First-principles data

We ran HLE17 on orthorhombic Al<sub>2</sub>PSb (Pmc2<sub>1</sub>, no. 26) (under biaxial strain of -0.5% in the (001) plane) and found that its calculated energy gap is 1.59 eV.
We ran r2SCAN on trigonal lithium aluminum disulfide (LiAlS<sub>2</sub>) (P3m1, no. 156) and found that its mean atomic volume is 17.2 Å3/atom.